First-principles data

crystal	case	functional	remark	result
I_Si in CsCl-type RuSi(110) (Ru/Si termination, site depth 4.2 Å)	-	RPBE on rescaled rev-vdW-DF2 geometries	the same calculation in rev-vdW-DF2 missed its lab check on pure metals	substitution energy (I taken from gaseous HI minus ½ H2, Si returned to solid Si) 5.66 eV
As in place of one Ru atom 0.8 Å below the stepped Ru(10-15) surface	-	r2SCAN+rVV10 on rescaled rev-vdW-DF2 geometries	the same calculation in rev-vdW-DF2 missed its lab check on pure metals	substitution energy (As taken from gaseous AsH3 minus 3/2 H2, Ru returned to solid Ru) -1.88 eV; segregation energy (from the like site 3.9 Å deep, negative if this site is favored) -2.03 eV
B in place of one Ti atom 4.7 Å below the Si-terminated C54-TiSi2(111) surface	axes a < b < c, B relaxes off the site	RPBE on rescaled rev-vdW-DF2 geometries	the same calculation in rev-vdW-DF2 missed its lab check on pure metals; the clean surface is partly reconstructed; metastable, as the impurity lies lower away from the site	substitution energy (B taken from gaseous BH3 minus 3/2 H2, Ti returned to solid Ti) 3.85 eV
Rh(111) with one Rh atom 2.2 Å below the surface replaced by Ru	-	BEEF-vdW on rescaled rev-vdW-DF2 geometries	the same calculation in rev-vdW-DF2 missed its lab check on pure metals	substitution energy (Ru taken from solid Ru, Rh returned to solid Rh) -0.06 eV; segregation energy (from the like site 4.3 Å deep, negative if this site is favored) -0.09 eV
stepped Mo(321) with one Mo atom at a depth of 2.3 Å replaced by W	-	RPBE on rescaled rev-vdW-DF2 geometries	the same calculation in rev-vdW-DF2 missed its lab check on pure metals	substitution energy (W taken from solid W, Mo returned to solid Mo) 0.00 eV; segregation energy (from the like site 4.0 Å deep, negative if this site is favored) -0.01 eV
W in place of one Mo atom 0.6 Å below the Si-terminated Mo3Si(110) surface	-	RPBE on rescaled rev-vdW-DF2 geometries	the same calculation in rev-vdW-DF2 missed its lab check on pure metals	substitution energy (W taken from solid W, Mo returned to solid Mo) 0.39 eV; segregation energy (from the like site 4.1 Å deep, negative if this site is favored) 0.05 eV
As in place of one Rh atom 0.2 Å below the Al/Rh-terminated RhAl(110) surface	As relaxes off the site	RPBE on rescaled rev-vdW-DF2 geometries	the same calculation in rev-vdW-DF2 missed its lab check on pure metals	substitution energy (As taken from gaseous AsH3 minus 3/2 H2, Rh returned to solid Rh) 1.01 eV; segregation energy (from the like site 4.3 Å deep, negative if this site is favored) -2.42 eV
Ru in place of one Si atom 0.6 Å below the Si-terminated hexagonal MoSi2(10-11) surface	-	r2SCAN+rVV10 on rescaled rev-vdW-DF2 geometries	the same calculation in rev-vdW-DF2 missed its lab check on pure metals	substitution energy (Ru taken from solid Ru, Si returned to solid Si) 1.48 eV; segregation energy (from the like site 4.5 Å deep, negative if this site is favored) -0.81 eV
Br in place of one Ni atom 2.1 Å below the Al/Ni-terminated NiAl(110) surface	-	rev-vdW-DF2	this method missed its lab check on pure metals; metastable, as a structure with a displaced host atom lies over 1 eV lower	substitution energy (Br taken from gaseous HBr minus ½ H2, Ni returned to ferromagnetic solid Ni) 3.86 eV; segregation energy (from the like site 4.2 Å deep, negative if this site is favored) -0.87 eV
Al in place of one Cu atom in the top plane of the Cu(111) surface	-	BEEF-vdW on rescaled rev-vdW-DF2 geometries	the same calculation in rev-vdW-DF2 missed its lab check on pure metals	substitution energy (Al taken from solid Al, Cu returned to solid Cu) -0.62 eV; segregation energy (from the like site 4.1 Å deep, negative if this site is favored) 0.05 eV
F substituting for one Si atom at a depth of 1.9 Å in Co/Si-terminated CoSi2(110)	-	rev-vdW-DF2	this method missed its lab check on pure metals; metastable, as the impurity lies over 1 eV lower away from the site	substitution energy (F taken from gaseous HF minus ½ H2, Si returned to solid Si) 3.18 eV; segregation energy (from the like site 3.8 Å deep, negative if this site is favored) 0.36 eV
stepped Ir(211) with one Ir atom at a depth of 0.7 Å replaced by W	-	BEEF-vdW on rescaled rev-vdW-DF2 geometries	the same calculation in rev-vdW-DF2 missed its lab check on pure metals	substitution energy (W taken from solid W, Ir returned to solid Ir) -0.81 eV; segregation energy (from the like site 4.6 Å deep, negative if this site is favored) 0.23 eV
C substituting for one Si atom at a depth of 2.5 Å in Ni/Si-terminated NiSi(111)	axis convention b < a < c	RPBE on rescaled rev-vdW-DF2 geometries	the same calculation in rev-vdW-DF2 missed its lab check on pure metals; metastable, as a structure with a displaced host atom lies lower	substitution energy (C taken from gaseous CH4 minus 2 H2, Si returned to solid Si) 4.47 eV; segregation energy (from the like site 4.9 Å deep, negative if this site is favored) -0.17 eV
Mg_Ir in IrSi(011) (Si-terminated, site depth 0.6 Å)	unit cell with b < a < c, Mg leaves the site during geometry optimization	r2SCAN+rVV10 on rescaled rev-vdW-DF2 geometries	the same calculation in rev-vdW-DF2 missed its lab check on pure metals	substitution energy (Mg taken from solid Mg, Ir returned to solid Ir) 0.13 eV; segregation energy (from the like site 3.5 Å deep, negative if this site is favored) -0.49 eV
single substitutional Br impurity in the surface plane of Pd(111)	relaxed Br position: off-site	rev-vdW-DF2	this method missed its lab check on pure metals	substitution energy (Br taken from gaseous HBr minus ½ H2, Pd returned to solid Pd) -0.63 eV; segregation energy (from the like site 4.5 Å deep, negative if this site is favored) -2.04 eV
N_Si in the topmost plane of tetragonal WSi2(112) (Si termination)	relaxed N position: off-site	BEEF-vdW on rescaled rev-vdW-DF2 geometries	the same calculation in rev-vdW-DF2 missed its lab check on pure metals	substitution energy (N taken from gaseous NH3 minus 3/2 H2, Si returned to solid Si) 1.33 eV; segregation energy (from the like site 4.4 Å deep, negative if this site is favored) -2.90 eV
Ta in place of one Si atom 1.4 Å below the Si-terminated NiSi2(111) surface	-	BEEF-vdW on rescaled rev-vdW-DF2 geometries	the same calculation in rev-vdW-DF2 missed its lab check on pure metals	substitution energy (Ta taken from solid Ta, Si returned to solid Si) 1.06 eV; segregation energy (from the like site 4.6 Å deep, negative if this site is favored) 0.25 eV
Ga in place of one Si atom 0.6 Å below the Co/Si-terminated CoSi(100) surface	-	rev-vdW-DF2	this method missed its lab check on pure metals; the clean slab may be magnetic	substitution energy (Ga taken from gaseous GaH3 minus 3/2 H2, Si returned to solid Si) -1.02 eV
W in place of one Al atom 5.5 Å below the Al-terminated γ-TiAl(110) surface	indices of the four-atom cell	r2SCAN+rVV10 on rescaled rev-vdW-DF2 geometries	the same calculation in rev-vdW-DF2 missed its lab check on pure metals; the slab may have a lower magnetic state	substitution energy (W taken from solid W, Al returned to solid Al) 1.10 eV
substitutional Ga on the Rh site 0.8 Å below the Si-terminated (011) surface of MnP-type RhSi	axis convention b < a < c	RPBE on rescaled rev-vdW-DF2 geometries	the same calculation in rev-vdW-DF2 missed its lab check on pure metals	substitution energy (Ga taken from gaseous GaH3 minus 3/2 H2, Rh returned to solid Rh) 0.45 eV
substitutional Ta at a top-layer Al site of the Al-terminated RuAl(100) surface	-	rev-vdW-DF2	this method missed its lab check on pure metals	substitution energy (Ta taken from solid Ta, Al returned to solid Al) 1.02 eV; segregation energy (from the like site 5.8 Å deep, negative if this site is favored) 1.49 eV
rhodium in place of an tantalum atom in amorphous Ru37Ta37N26	arithmetic mean over sites	PBEsol on r2SCAN geometries	not checked against measurements; a learned potential made the glass; only 2 sites gave a value	substitution energy (against bulk Rh and bulk Ta) 1.71 eV
As_Pt in PtSi(011) (Si-terminated, site depth 1.0 Å)	unit cell with b < a < c, As leaves the site during geometry optimization	BEEF-vdW on rescaled rev-vdW-DF2 geometries	the same calculation in rev-vdW-DF2 missed its lab check on pure metals	substitution energy (As taken from gaseous AsH3 minus 3/2 H2, Pt returned to solid Pt) 0.65 eV; segregation energy (from the like site 4.0 Å deep, negative if this site is favored) -1.73 eV
W(100) with one W atom 1.5 Å below the surface replaced by C	relaxed C position: off-site	BEEF-vdW on rescaled rev-vdW-DF2 geometries	the same calculation in rev-vdW-DF2 missed its lab check on pure metals; metastable, as a structure with a displaced host atom lies over 1 eV lower	substitution energy (C taken from gaseous CH4 minus 2 H2, W returned to solid W) 1.85 eV; segregation energy (from the like site 4.6 Å deep, negative if this site is favored) -2.49 eV